Simulation summary

An In atom (bonded to 6 O; 3.35 Å from the defect) at an O vacancy holding one H (charge -1; as H on metal; the missing O was bonded to 2 Ga and 1 Zn; nearest metals Ga at 1.9 Å, Zn at 2.5 Å, Ga at 2.9 Å, Ga at 3.1 Å and In at 3.6 Å) in amorphous InGaZnO4 was studied in r2SCAN (remark: not checked against measurements; a learned potential made the glass; metals trap two of the electrons, and in HSE06 such forms are almost never as stable as charge +1; includes a lasting rearrangement of the glass; without the cell's charged background, about 0.2 eV higher per unit of positive charge; with the core hole its sign may differ), where its initial-state contribution to the In 1s binding energy shift from the average over In atoms in the defect-free film equals 0.11 eV and its initial-state In 1s core-level binding energy shift relative to the same atom in the defect-free structure equals 0.40 eV.